With r2SCAN+rVV10, we obtain for the reaction O-Ti(OiPr)3* → O-TiH(OiPr)2* + Me2C=O (β-hydride elimination; following O-H* + Ti(OiPr)4 → O-Ti(OiPr)3* + iPrOH; the grafted Ti is bonded to one O and one OH of the surface) on hydroxylated anatase TiO2(001), with 4.7 terminal OH per nm² (1.28 nm² cell) (remark: the saddle may be that of another motion) a ΔZPE‡ of -0.16 eV.

With r2SCAN+rVV10, we obtain for the etch step (*Ge)2Ge(OH)2 + H2O(g) + NH3(g) → (*Ge)Ge(OH)3 + *GeH + NH3(g) (H2O breaking the Ge-Ge back bond, with NH3 as the proton's relay; once the site has reacted with 1 H2O) on dimerized Ge(100)-(2×1) with one terminal Ge-H bond per dimer atom (supercell cross-section 1.28 nm²) (remark: the saddle covers only a later part of the step) a zero-point energy correction to the barrier relative to the adsorbed reactant of -0.16 eV and a ΔZPE (separated reactants → TS) of 0.03 eV.

Calculations on the etch step *HfF5 + HF(g) → *HfF5-F + H (on 1 O) (HF splitting its H-F bond) on amorphous HfO2 film surface carrying 6.7 fluorine atoms per nm² (at a site where one Hf atom starts bonded to F at 1.89, F at 2.06, F at 2.09, F at 2.15, F at 2.16, O at 1.96 Å, 1.19 nm² cell) with r2SCAN+rVV10 (remark: one patch of a glass that a learned potential made; one site of one small amorphous model; the surface is metastable, as it has a lower form) yield a ZPE correction to the activation energy from the adsorbed state of -0.09 eV, a ΔZPE of the transition state relative to the separated reactants of -0.02 eV, a ZPE contribution to the adsorption energy of the unreacted adsorbed state of 0.08 eV and a zero-point energy correction to the reaction energy, from separated reactants to product of 0.08 eV.

With r2SCAN+rVV10, we obtain for the etch step (*N)2(*NH)SiF + HF(g) + H2O(g) → (*N)(*NH)SiF2 + *NH + H2O(g) (HF breaking the Si-N back bond (to *N), with H2O as the proton's relay) on β-Si3N4(0001) with 6.0 F and 6.0 NH per nm² (1.50 nm² cell) a zero-point energy correction to the barrier relative to the adsorbed reactant of -0.04 eV, a ΔZPE (separated reactants → TS) of 0.12 eV, a ZPE contribution to E_coads of both molecules before reaction of 0.16 eV and a ZPE contribution to the overall reaction energy (reactants and products both separated) of 0.12 eV.

Calculations on the reaction CH3* + H* → CH4(g) (recombinative desorption) at two bonded surface atoms (Ga-CH3 and N-H) on otherwise clean GaAs(110) surface (periodic surface cell, 1.35 nm²) with r2SCAN+rVV10 yield a ΔZPE‡ of -0.15 eV and a zero-point vibrational energy (ZPVE) correction to the reaction energy for forming the separated products of -0.07 eV.

Calculations on the reaction O-SbCl2* + H → O-SbCl* + HCl (ligand's removal by a hydrogen atom; following O-H* + SbCl3 → O-SbCl2* + HCl; the grafted Sb is bonded to one O of the surface) on α-cristobalite SiO2(101) with 4.9 single silanols per nm² (1.63 nm² cell) with r2SCAN+rVV10 yield a ZPE correction to the activation barrier, relative to the adsorbed state of 0.01 eV, a ZPE(TS) − ZPE(separated reactants) of 0.04 eV, a change in the pre-reaction adsorption energy on including ZPE of 0.03 eV and a ΔE_ZPE of the overall reaction, from separated reactants to separated products of 0.15 eV.

Calculations on the reaction SiHCl* → SiH* + Cl* (decomposition of an adsorbed fragment; the group's Cl moves to a surface Ge atom that is three or more bonds from its site) bridging neighbouring atoms of two dimers in one row (Ge and Ge) on otherwise adsorbate-free Si(001)-(2×1) capped by one monolayer of Ge (periodic surface cell, 2.36 nm²) with r2SCAN+rVV10 (remark: the reference surface relaxed to a lower form) yield a ΔZPE‡ of -0.04 eV.

With r2SCAN+rVV10, we obtain for the reaction O-H* + AlMe3 → O-AlMe2* + CH4 (first ligand exchange) on hydroxyl-covered β-Ga2O3(010) surface bearing 5.8 terminal and 5.8 bridging OH groups nm⁻² (periodic surface cell, 1.37 nm²) a ZPE correction to the activation barrier, relative to the adsorbed state of -0.08 eV, a ZPE(TS) − ZPE(separated reactants) of -0.01 eV, a change in the pre-reaction adsorption energy on including ZPE of 0.07 eV and a ΔE_ZPE of the overall reaction, from separated reactants to separated products of 0.07 eV.

Calculations on the ligand transfer F* + Zn(C2H5)2 → C2H5* + ZnF(C2H5), which hands C2H5 to a top Al atom (originally bonded to 5 F) on amorphous AlF3 (1.39 nm² cell) with r2SCAN+rVV10 (remark: one site of one small amorphous model; the saddle may be that of another motion) yield a ZPE correction to the activation energy from the adsorbed state of -0.02 eV and a ΔZPE of the transition state relative to the separated reactants of 0.00 eV.

Calculations on the reaction AlCH3(g) + H* → AlH(CH3)* (insertion in a surface bond) at a surface Si atom on H-terminated 3C-SiC(001)-(2×1) (periodic surface cell, 1.52 nm²) with r2SCAN+rVV10 yield a ZPE correction to the activation barrier, relative to the adsorbed state of -0.04 eV, a ZPE(TS) − ZPE(separated reactants) of 0.01 eV, a change in the pre-reaction adsorption energy on including ZPE of 0.05 eV and a zero-point energy correction to the reaction energy from the separated reactants to the product of 0.06 eV.

With r2SCAN+rVV10, we obtain for the reaction PH3(g) → PH2* + H* (dissociative adsorption) at two neighbouring top atoms (bare C and bare C) on otherwise H-passivated C(111) diamond surface (periodic surface cell, 0.88 nm²) (remark: its electronic state is in doubt) a ZPE correction to the activation barrier, relative to the adsorbed state of -0.03 eV.

Calculations on the etch step (*Si)2(*SiI)SiI + HCl(g) → (*Si)2SiICl + *SiHI (HCl breaking the Si-Si dimer bond) on dimerized Si(100)-(2×1) with one terminal Si-I bond per dimer atom (supercell cross-section 1.18 nm²) with r2SCAN+rVV10 (remark: includes the strain of a crowded layer) yield a zero-point energy correction to the barrier relative to the adsorbed reactant of -0.05 eV, a ΔZPE (separated reactants → TS) of -0.03 eV, a ZPE(adsorbed reactant state) − ZPE(separated reactants) of 0.02 eV and a ZPE correction to the reaction energy (separated reactants → product) of 0.05 eV.

Calculations on the ligand transfer F* + Hhfac → hfac* + HF, which hands hfac to a top Sn atom (originally bonded to 6 F) on SnF4 surface with (001) orientation (1.65 nm^2 surface supercell) with r2SCAN+rVV10 yield a ZPE correction to the activation energy from the adsorbed state of -0.08 eV, a ΔZPE of the transition state relative to the separated reactants of -0.05 eV, a ZPE contribution to the adsorption energy of the unreacted adsorbed state of 0.03 eV and a zero-point contribution to the reaction energy with reactants and products both at infinite separation of -0.09 eV.

Calculations on the reaction S-H* + TiCl4 → S-TiCl3* + HCl (first ligand exchange) on zinc-blende ZnS(110), with one H2S for each top Zn, a third of them split into SH and H (1.22 nm² cell) with r2SCAN+rVV10 (remark: the reference surface relaxed to a lower form) yield a ZPE correction to the activation barrier, relative to the adsorbed state of -0.07 eV, a ZPE(TS) − ZPE(separated reactants) of -0.05 eV, a change in the pre-reaction adsorption energy on including ZPE of 0.02 eV and a ΔE_ZPE of the overall reaction, from separated reactants to separated products of -0.04 eV.

Calculations on the reaction N-H* + SiH(NMe2)3 → N-SiH(NMe2)2* + HNMe2 (first ligand exchange) on TiN(111), with a full layer of NH in the places of the next N (0.93 nm² cell) with r2SCAN+rVV10 yield a ZPE correction to the activation barrier, relative to the adsorbed state of 0.08 eV, a ZPE(TS) − ZPE(separated reactants) of 0.09 eV, a change in the pre-reaction adsorption energy on including ZPE of 0.01 eV and a ΔE_ZPE of the overall reaction, from separated reactants to separated products of 0.01 eV.

With r2SCAN+rVV10, we obtain for the ligand transfer F* + AlCl(CH3)2 → CH3* + AlFCl(CH3), which hands CH3 to a top In atom (originally bonded to 6 F; already with 1 CH3 in place of as many F) on InF3 surface with (01-12) orientation (1.17 nm^2 surface supercell) a ZPE correction to the activation energy from the adsorbed state of 0.01 eV, a ΔZPE of the transition state relative to the separated reactants of 0.03 eV and a ZPE contribution to the adsorption energy of the unreacted adsorbed state of 0.02 eV.

With r2SCAN+rVV10, we obtain for the reaction O-H* + O-AlH2(NEtMe2)* → (O)2AlH(NEtMe2)* + H2 (later ligand exchange; following O-H* + AlH3(NEtMe2) → O-AlH2(NEtMe2)* + H2; the grafted Al is bonded to one O and one OH of the surface) on hydroxylated α-Al2O3(0001), with 15.3 bridging OH per nm² (1.37 nm² cell) a ΔZPE‡ of -0.13 eV.

Calculations on the etch step (*Cl)2(*O)2(*OH)3YCl → the surface without it + YCl3(g) (YCl3 leaving; once the site has reacted with 3 HCl) on bare bixbyite Y2O3(111) (1.94 nm² cell) with r2SCAN+rVV10 (remark: it's only for a move to another site; the saddle may be that of another motion) yield a zero-point energy correction to the activation energy of -0.02 eV.

With r2SCAN+rVV10, we obtain for the reaction InMe2* → InMe* + Me* (further dissociation; following InMe3 → InMe2* + Me*; the grafted In is bonded to two O of the surface) on clean wurtzite ZnO(10-10) surface (periodic surface cell, 1.34 nm²) a ΔZPE‡ of -0.02 eV and a zero-point energy correction to the reaction energy of -0.01 eV.

Calculations on the etch step CH3Cl(g) → CH3 (on 3 Ni) + Cl (on 3 Ni) (CH3Cl breaking its C-Cl bond) on Ni(111) at zero adsorbate coverage (0.83 nm^2 surface supercell) with r2SCAN+rVV10 yield a ZPE correction to the activation energy from the adsorbed state of -0.10 eV, a ΔZPE of the transition state relative to the separated reactants of -0.07 eV, a ZPE contribution to the adsorption energy of the unreacted adsorbed state of 0.03 eV and a zero-point energy correction to the reaction energy, from separated reactants to product of -0.08 eV.

With r2SCAN+rVV10, we obtain for the etch step *RuO3 + *O → RuO4(g) (the Ru is an adatom, and takes O from the terrace) on Ru(0001) whose terrace holds 4.0 O atoms per nm² (1.01 nm^2 surface supercell) (remark: a structure isn't fully relaxed; other bonds change too; the saddle may be that of another motion) a zero-point energy correction to the barrier height of -0.02 eV.

Calculations on the reaction N2H4(g) + C2H5* → N2H3* + C2H6(g) (exchange with a surface group; the molecule's H atom bonds to the surface group's C atom, and the rest of the molecule stays on the surface) at a surface Al atom on otherwise H-covered AlN(0001) surface (H on three top atoms in four, a neighbouring Al bears H, 1.00 nm² cell) with r2SCAN+rVV10 (remark: the surface rearranged as it relaxed) yield a ZPE correction to the activation energy relative to the adsorbed state of -0.14 eV, a ΔZPE (separated reactants → transition state) of -0.05 eV, a vibrational zero-point contribution to the adsorption energy ΔE_ads in the pre-reaction complex of 0.10 eV and a zero-point contribution to the reaction energy, with reactants and products each at infinite separation of 0.06 eV.

Calculations on the reaction H* + H* → H2(g) (recombinative desorption) at two bonded surface atoms (Ga-H and As-H) on otherwise clean In0.5Ga0.5As(110) surface (periodic surface cell, 1.46 nm²) with r2SCAN+rVV10 (remark: one random arrangement of the alloy) yield a ΔZPE‡ of -0.08 eV and a zero-point vibrational energy (ZPVE) correction to the reaction energy for forming the separated products of -0.11 eV.

With r2SCAN+rVV10, we obtain for the etch step *In + *PH2 + HF(g) → *In-F + PH3(g) (HF turning PH2 into PH3; once the site has reacted with 2 HF) on bare (110) surface of InP (supercell cross-section 1.47 nm²) (remark: the saddle covers only a later part of the step) a zero-point energy correction to the barrier relative to the adsorbed reactant of -0.06 eV and a ΔZPE (separated reactants → TS) of 0.03 eV.